Computed values

Formula; Symmetry; Case; Method; Remark; Result
AlCdCuS3; Cm; +2% biaxial strain in the (001) plane, other dimensions held; MACE-MPA-0 (machine-learned potential); -; "strain energy E_s 7.102 meV atom⁻¹; half-trace of the in-plane stress tensor (compression negative) 2.583 GPa"
calcium tungsten oxide (CaWO4); P2/c; +1.6% biaxial strain in the (100) plane; vdW-DF-cx; -; "strain energy E_s 3.535 meV atom⁻¹; half-trace of the in-plane stress tensor (compression negative) 2.675 GPa"
Ge2SiC; Pmm2; -1.5% biaxial strain in the (001) plane; PET-MAD-S 1.6 (machine-learned potential); doubtful: it relaxed to a cell whose proportions differ from the given one's by over 8%; "strain energy E_s 4.172 meV atom⁻¹; half-trace of the in-plane stress tensor (compression negative) -2.796 GPa"
Ga2Ag2SSe3; C2; +1.6% biaxial strain in the (001) plane, other dimensions held; GGA-PBEsol; -; "strain energy E_s 4.921 meV atom⁻¹; half-trace of the in-plane stress tensor (compression negative) 2.061 GPa"
RbCsGeCl4; I4mm; -1% uniaxial strain along [110]; TPSSh; -; "strain energy E_s 0.527 meV atom⁻¹; uniaxial stress σ (positive in tension) -0.220 GPa"
antiperovskite Ca3SnO; Pm-3m; -4.5% uniaxial strain along [111]; AM05+SOC; -; "strain energy E_s 18.58 meV atom⁻¹; uniaxial stress σ (positive in tension) -5.982 GPa"
calcium titanate-type magnesium aluminum oxide; -; +0.75% uniaxial strain along [100]; OFR2; -; "strain energy E_s 0.624 meV atom⁻¹; uniaxial stress σ (positive in tension) 3.456 GPa"
YBaSe2F; P4/mmm; -3% biaxial strain in the (001) plane; r²SCAN+D3(BJ); -; "strain energy E_s 25.77 meV atom⁻¹; half-trace of the in-plane stress tensor (compression negative) -5.472 GPa"
Li4Cl3Br; Pm-3m; +2.4% biaxial strain in the (001) plane; WC; -; "strain energy E_s 3.280 meV atom⁻¹; half-trace of the in-plane stress tensor (compression negative) 1.465 GPa"
KCsSb2SSe3; P1; -1.5% biaxial strain in the (001) plane; GGA-PBEsol; -; "strain energy E_s 0.944 meV atom⁻¹; half-trace of the in-plane stress tensor (compression negative) -0.286 GPa"
2H-zinc sulphide; -; +1% biaxial strain in the (10-10) plane; r²SCAN; -; "strain energy E_s 1.586 meV atom⁻¹; half-trace of the in-plane stress tensor (compression negative) 1.423 GPa"
zinc-blende cadmium sulphide; -; +1.5% shear strain between [110] and [001]; SCAN+rVV10; -; "strain energy E_s 0.533 meV atom⁻¹; shearing stress 0.502 GPa"
vanadium tetraphosphide (VP4); C2/c; -2.4% biaxial strain in the (100) plane; PET-OMat-S (machine-learned potential); -; "strain energy E_s 10.95 meV atom⁻¹; half-trace of the in-plane stress tensor (compression negative) -5.026 GPa"
Mg5S4Te; I-4m2; +1% biaxial strain in the (001) plane; r²SCAN; -; "strain energy E_s 0.691 meV atom⁻¹; half-trace of the in-plane stress tensor (compression negative) 0.443 GPa"
AlGa5P4As2; P3m1; +2% uniaxial strain along [11-20]; LDA; -; "strain energy E_s 3.142 meV atom⁻¹; uniaxial stress σ (positive in tension) 2.385 GPa"
Al2SrC2; P-3m1; +0.8% biaxial strain in the (0001) plane; r²SCAN; -; "strain energy E_s 1.634 meV atom⁻¹; half-trace of the in-plane stress tensor (compression negative) 2.348 GPa"
Hg4ZnSe2Te3; R3m; -2% biaxial strain in the (11-20) plane; GAM; -; "strain energy E_s 4.793 meV atom⁻¹; half-trace of the in-plane stress tensor (compression negative) -1.060 GPa"
NiRh3Ca2; R-3m; -1% uniaxial strain along [1-100]; PET-OMat-S (machine-learned potential); -; "strain energy E_s 0.845 meV atom⁻¹; uniaxial stress σ (positive in tension) -1.563 GPa"
Ga5P4Sb; Imm2; +1% biaxial strain in the (100) plane; GGA-PBEsol; -; "strain energy E_s 2.227 meV atom⁻¹; half-trace of the in-plane stress tensor (compression negative) 1.635 GPa"
ordered Sn0.5Ge0.5O2; Cmmm; +1.5% biaxial strain in the (001) plane; rigid-ion Morse (force field); -; "strain energy E_s 6.823 meV atom⁻¹; half-trace of the in-plane stress tensor (compression negative) 6.687 GPa"
Pb5Se4Te; R-3m; -2% biaxial strain in the (0001) plane; r²SCAN; -; "strain energy E_s 5.657 meV atom⁻¹; half-trace of the in-plane stress tensor (compression negative) -1.511 GPa"
A15 trivanadium silicide; -; -1% uniaxial strain along [110]; PET-MAD-S 1.6 (machine-learned potential); -; "strain energy E_s 0.910 meV atom⁻¹; uniaxial stress σ (positive in tension) -2.231 GPa"
Mo2AlInO8; P-3m1; +0.5% biaxial strain in the (0001) plane; GGA-PBEsol; -; "strain energy E_s 0.415 meV atom⁻¹; half-trace of the in-plane stress tensor (compression negative) 0.828 GPa"
Ga4CdZnO8; C2/m; +3.6% shear strain between [001] and [010]; GGA-PBEsol; -; "strain energy E_s 2.167 meV atom⁻¹; shearing stress 1.776 GPa"